Computed values

Lu$_{2}$S$_{3}$ (#206) was studied in r2SCAN, where its bulk modulus equals 73 GPa.